Calculated properties

Within hybrid DFT (HSE06), NaBVO4 in I-4 is found to have an energy of formation of -2.43 eV per atom.
AlGaIn2Sb4 in R3m was studied in DFT (PBEsol), where its energy of formation equals -0.08 eV per atom.
Within MS0, Lu2TeS in R-3m is found to have an energy of formation of -1.52 eV per atom.
SrO3 in Aea2 was studied in SevenNet-0+D3(BJ) (machine-learned potential), where its energy of formation equals -1.51 eV per atom.